compound & space group & theory & result \\
\hline
V$_2$Mo$_3$ & R-3m & DFT (r2SCAN) & interband imaginary permittivity ε″ at 0.5 eV 74; interband imaginary permittivity ε″ at 0.75 eV 62; interband imaginary permittivity ε″ at 1 eV 50; interband imaginary permittivity ε″ at 1.25 eV 40; interband imaginary permittivity ε″ at 1.5 eV 32; interband imaginary permittivity ε″ at 2 eV 29 \\
YPt$_4$Au$_8$ & I4/mmm & DFT (r2SCAN) & interband imaginary permittivity ε″ at 3 eV 11; interband imaginary permittivity ε″ at 5 eV 6.0 \\
Y$_2$PtGa$_3$ & Fmmm & DFT (r2SCAN) & interband imaginary permittivity ε″ at 0.5 eV 49; interband imaginary permittivity ε″ at 0.75 eV 35; interband imaginary permittivity ε″ at 1 eV 18; interband imaginary permittivity ε″ at 1.25 eV 17; interband imaginary permittivity ε″ at 1.5 eV 16; interband imaginary permittivity ε″ at 2 eV 17 \\
La$_4$As$_2$Cl$_3$ & P-3m1 & r²SCAN+rVV10 & interband imaginary permittivity ε″ at 3 eV 3.8; interband imaginary permittivity ε″ at 5 eV 3.6 \\
rutile-type IrO$_2$ & - & DFT (r2SCAN) & interband imaginary permittivity ε″ at 0.5 eV 21; interband imaginary permittivity ε″ at 0.75 eV 14; interband imaginary permittivity ε″ at 1 eV 6.9; interband imaginary permittivity ε″ at 1.25 eV 6.8; interband imaginary permittivity ε″ at 1.5 eV 5.3; interband imaginary permittivity ε″ at 2 eV 2.9 \\
Ca$_2$Pd$_4$ZnSn$_3$ & P-4m2 & DFT (r2SCAN) & interband imaginary permittivity ε″ at 3 eV 5.3; interband imaginary permittivity ε″ at 5 eV 6.0 \\
Ca4MgAg3 & P4/mmm & DFT (r2SCAN) & interband imaginary permittivity ε″ at 3 eV 4.8; interband imaginary permittivity ε″ at 5 eV 2.8 \\
Zr$_4$GaSn & P4/mcc & DFT (r2SCAN) & interband imaginary permittivity ε″ at 0.5 eV 46; interband imaginary permittivity ε″ at 0.75 eV 38; interband imaginary permittivity ε″ at 1 eV 30; interband imaginary permittivity ε″ at 1.25 eV 20; interband imaginary permittivity ε″ at 1.5 eV 18; interband imaginary permittivity ε″ at 2 eV 17 \\
Sr$_3$In$_5$ & Cmcm & DFT (r2SCAN) & interband imaginary permittivity ε″ at 3 eV 13; interband imaginary permittivity ε″ at 5 eV 3.9 \\
AmOI & P4/nmm & r²SCAN+rVV10 & interband imaginary permittivity ε″ at 3 eV 0.14; interband imaginary permittivity ε″ at 5 eV 5.3 \\
CaZn$_2$Ga$_6$ & P4/mmm & DFT (r2SCAN) & interband imaginary permittivity ε″ at 3 eV 14; interband imaginary permittivity ε″ at 5 eV 2.4 \\
MgAgAs & F-43m & DFT (r2SCAN) & interband imaginary permittivity ε″ at 0.5 eV 3.2; interband imaginary permittivity ε″ at 0.75 eV 3.3; interband imaginary permittivity ε″ at 1 eV 3.6; interband imaginary permittivity ε″ at 1.25 eV 4.2; interband imaginary permittivity ε″ at 1.5 eV 5.6; interband imaginary permittivity ε″ at 2 eV 12 \\